[transition-state theory on optB88-vdW//r2SCAN+rVV10 (no better than guessing on published processes)] bare Ru(0001) surface relative to amorphous HfO2 with 6.7 OH nm⁻², initial uptake of tetrakis(tert-butoxo)hafnium after the inhibitor butanal (100 Pa; a layer with a one-molecule gap in each cell wherever it stays), precursor at 10 Pa (remark: r2SCAN+rVV10 missed its lab check on sticking probabilities; first steps on ideal surfaces, not a film's selectivity; one patch of a glass that a learned potential made; this approach missed its lab check on selectivity; uptake on HfO2 is rough; uptake on Ru(0001) may be too high): log10 uptake rate on Ru(0001) minus log10 uptake rate on HfO2 at 250 °C = -5.3, log10 uptake rate on Ru(0001) minus log10 uptake rate on HfO2 at 350 °C = -6.0
[B3LYP-D4/C-PCM] fourth transition state in the aqueous cleavage of the Si-N bond of Si(NH2)F2-NH2 (a cluster model of silicon nitride) by F⁻, 3 further explicit waters, etchant at 1 mol/L, associative path; at this point: Si-F forms: d(Si–N) for the bond to the leaving group = 1.928 Å, imaginary frequency magnitude = 148 cm-1, incipient Si–F bond length = 2.398 Å, angle θ between the incipient bond and the bond to the leaving group (LG) = 72 °
[collision theory for hard spheres 5 Å across] gas-phase protolysis Cu(Me-amd) + HCOOH → Cu(HCOO) + HMe-amd, HMe-amd: N,N'-dimethylacetamidine, Me-amd: N,N'-dimethylacetamidinate (remark: not checked against measurements; no saddle was found, and the real rate may be far lower; the pair may be trapped as a complex): log10 of an upper limit on the rate constant (cm³ molecule⁻¹ s⁻¹) at 100 °C in the high-pressure limit = -9.4, log10 of an upper limit on the rate constant (cm³ molecule⁻¹ s⁻¹) at 200 °C in the high-pressure limit = -9.4, log10 of an upper limit on the rate constant (cm³ molecule⁻¹ s⁻¹) at 300 °C in the high-pressure limit = -9.3, log10 of an upper limit on the rate constant (cm³ molecule⁻¹ s⁻¹) at 400 °C in the high-pressure limit = -9.3
[rev-vdW-DF2] the reaction CH3CCH* → CH3C* + CH* on Si-terminated Mo3Si(110) (remark: this method missed its lab check): E_a from the adsorbed reactant = 1.05 eV, energy of the activated complex relative to the reactant in the gas phase = -1.16 eV
[PBEsol ΔSCF on r2SCAN+rVV10 geometries] bare GaN(10-10) surface, surface Ga atom (bonded to 3 N, and to C of the adsorbate; 0.2 Å above the adsorbate-free surface's top heavy atom) beside reacted SiMe3(NMe2) (split into C4H12NSi (on Ga and N) and CH3 (on Ga)), coverage 1.01 per nm² (remark: its lab check passed, but had no case like this; other products may be lower): Ga 2p3/2 CLS relative to the substrate component = 0.36 eV
[rev-vdW-DF2] CH3CCCCH3 on the Al-terminated (100) surface of RuAl (remark: this method missed its lab check): reaction energy of formation from gaseous CH4 and gaseous H2 = 5.38 eV
[LAK on r2SCAN geometries] amorphous In-Ga-Zn oxide (In:Ga:Zn = 3:1:1), O atom (bonded to 4 In; 3.57 Å from the defect) at interstitial H (charge +1; as a hydroxyl; nearest metals In at 2.6 Å, In at 2.6 Å, In at 2.8 Å, In at 2.9 Å and In at 3.1 Å) (remark: such values missed their lab check; a learned potential made the glass): C_Q(¹⁷O) = 2.48 MHz
[HSE06 on r2SCAN geometries] In-Ga-Zn oxide (amorphous, 4:1:1 metal atomic ratio), O atom (neighbours Ga at 1.84 Å (which has 4 O), In at 2.08 Å (5 O), In at 2.14 Å (5 O), Zn at 2.32 Å (5 O); 2.85 Å from the defect) at an O vacancy holding two H (charge 0; as two H on metals; the missing O was bonded to 2 In, 1 Ga and 1 Zn; nearest metals Ga at 2.0 Å, In at 2.4 Å, Zn at 2.4 Å, In at 2.5 Å and In at 3.2 Å) (remark: such values missed their lab check; a learned potential made the glass): C_Q(¹⁷O) = -3.68 MHz, electric field gradient asymmetry parameter = 0.60
[r2SCAN ΔSCF on r2SCAN+rVV10 geometries] distorted, bare (100) slab of cubic TaN, F atom (in C4F6; bonded to C, and to Ta of the surface; one of 2 alike) of reacted octafluorocyclobutane (split into C4F6 (on Ta) and 2 × F (on Ta)), coverage 0.65 per nm² (remark: not checked against measurements; the thin slab distorts; the surface is metastable, as it has a lower form; the slab is probably too thin, so it may be 0.4 eV off; other products may be lower): F 1s binding energy shift relative to F bonded to C in gas-phase C4F8 (work function of the adsorbate-free surface added) = -2.93 eV, initial-state contribution to the fluorine 1s chemical shift from fluorine bonded to carbon in C4F8 vapour, corrected by adding the adsorbate-free substrate's work function = 0.18 eV, F 1s BE shift due to final-state effects, referenced to F bound to C in C4F8 vapor (WF of the adsorbate-free surface added to the BE) = -3.11 eV
[B2GP-PLYP-D3(BJ)//ωB97X-D3(BJ)] the gas-phase dissociative ionization e⁻ + Mo(CO)5(OH2) → Mo(CO)5⁺ + H2O + 2 e⁻ (remark: not checked against measurements): thermodynamic energy threshold E_thr at 0 K = 9.24 eV
[r2SCAN] GaN:Mg,O (layered hexagonal, planarity enforced, Mg = 2.08% of cations, O = 2.08% of anions), stress-free, one quasi-random Ga47MgN47O cell (remark: not checked against measurements): cell length a = 3.305 Å, lattice parameter c = 4.741 Å
[RPBE//rev-vdW-DF2] reaction cyclo[C(CCH)CHCHCHCHCH]* → cyclo[C(CCH)CCHCHCHCH]* + H* on Mo(110) precovered with 10.7 O per nm², 1.12 nm² cell (remark: not checked against measurements; the layer rearranges into a higher form than its reference, and a lower one may exist; the layer rearranges into a lower form than its reference; the layer has a lower arrangement that the search missed): reaction energy for separately adsorbed reactants and products = 0.33 eV
[r2SCAN+rVV10] ZnO (wurtzite), Al content 12.5% of cation sites, compensating cation vacancies 6.25% of cation sites, stress-free, one quasi-random Zn39Al6O48 cell (remark: not checked against measurements): open-circuit longitudinal sound velocity along the c axis = 6.29 km s⁻¹
[RPBE//rev-vdW-DF2] the reaction BN* → B* + N* on Ru(10-15): E_a from the adsorbed reactant = 1.43 eV
[ωB97M-V/SMD//B3LYP-D4] cleavage of the Si–O bond by H2SO4 in water for the Si(OH)2F-OSiH3 cluster model of SiO2, 3 further explicit waters, etchant at 1 mol/L, its parts already together, associative path (remark: this method missed its lab check): electronic part (gas phase) of the Gibbs activation barrier at 25 °C = -12.1 kJ/mol, solvation contribution to the Gibbs free energy of activation (implicit solvent, 25 °C) = 15.6 kJ/mol, zero-point energy contribution to the Gibbs free energy of activation at 25 °C = 5.8 kJ/mol, thermal enthalpy contribution to ΔG‡ at 25 °C = -5.0 kJ/mol, contribution of the entropy of activation to ΔG‡ at 25 °C (−TΔS‡) = 66.8 kJ/mol
[r2SCAN+rVV10] bare NiAl(110) surface, S atom (bonded to H and C, and to Ni of the surface) of intact adsorbed EtSH, coverage 1.08 per nm²: interatomic distance between bonded S and H atoms = 1.35 Å, interatomic distance between bonded S and C atoms = 1.83 Å, S–Ni bond length to the surface = 2.23 Å, Δz above the uppermost heavy atom of the adsorbate-free surface = 2.3 Å
[r2SCAN] ordered In0.125Al0.875N (No. 8), Hf(Al), an ordered alloy, on the 4b site with 4 N neighbours at a mean 1.89 Å (remark: this charge state isn't settled): r_min(Hf–N), charge state q = 0 = 2.04 Å, off-center displacement of Hf (charge state 0) = 0.12 Å
[B2GP-PLYP-D3(BJ)//ωB97X-D3(BJ)] gas-phase dissociative ionization e⁻ + CNMe → NMe⁺ (rearranged) + C + 2 e⁻, parent molecule: methyl isocyanide (remark: this method's mean absolute error is over its lab check's limit): thermodynamic energy threshold E_thr at 0 K = 16.30 eV
[HSE06 on r2SCAN+rVV10 geometries] freestanding (111)-oriented HfO2 thin film 2 cation layers thick, cut from the ferroelectric orthorhombic Pca2_1 phase, polar axis c, with 4 H2O taken up on each face and 1 × (H⁺ taken off on the positive face and H⁺ added on the negative face) per 45 Å² cell (remark: not checked against measurements; the lowest empty level may be a vacuum state; some molecules are loosely bound and turn easily; sensitive to the arrangement of H; the k-mesh can miss a band edge): electron affinity χ of the positively poled surface = 1.64 eV, χ (P⁻ surface) = 0.57 eV, calculated bandgap energy (counting any surface states) = 5.31 eV
[r2SCAN+rVV10] Mn adatom on a free-standing 1T-PtS2 monolayer containing a single top-layer S vacancy, where it lands from above, in a periodic sheet of 47 atoms: highest occupied molecular orbital (HOMO) energy with respect to the vacuum on the atom's side of the sheet = -6.14 eV, energy of the lowest unoccupied state referenced to the atom-side vacuum level = -4.67 eV
[ωB97M-V/C-PCM//B3LYP-D4] Si–N bond-breaking reaction between HF and Si(NH2)2F-NHSiH3 (silicon nitride in the cluster approximation) under aqueous conditions, 2 further explicit waters, etchant at 1 mol/L, associative path (remark: this method missed its lab check; the vibrations don't confirm a saddle): Gibbs energy change from the separated reactants to the fifth transition state (Si–N bond rupture) at 25 °C = -29.4 kJ/mol
[PBEsol] interstitial N at the NiAl(110)/Ru(0001) coincidence interface, one solute atom per 0.93 nm², matched at 8:15 surface cells, rotated by 30°, Ru strained by -0.2% and -2.2% (remark: not checked against measurements; an idealized interface, with no sites tried inside the Ru): segregation energy of the most favorable segregation site, with respect to an interstitial site in bulk NiAl (negative for binding) = -1.13 eV
[transition-state theory on r2SCAN+rVV10] pristine amorphous Al2O3, reaction Ru(EtCp)2 → Ru(EtCp)* + EtCp* (Ru(EtCp)2 = bis(ethylcyclopentadienyl)ruthenium), 1.11 nm² cell, gas at 10 Pa (remark: this method missed its lab check on sticking probabilities; includes a rearrangement of the surface; one patch of a glass that a learned potential made; the product can fall back, so it assumes a further step that takes 1 s; the saddle covers only part of the step): log10(net TOF / s⁻¹) at 150 °C, without competing reactions = -19.7, log10(net TOF / s⁻¹) at 250 °C, without competing reactions = -16.0, log10(net TOF / s⁻¹) at 350 °C, without competing reactions = -15.3, log10(net TOF / s⁻¹) at 450 °C, without competing reactions = -15.0
[RPBE] Σ17 [1-10] symmetric tilt grain boundary on the (223) plane of rocksalt TaC (remark: not checked against measurements): interfacial work of separation = 4.06 J/m^2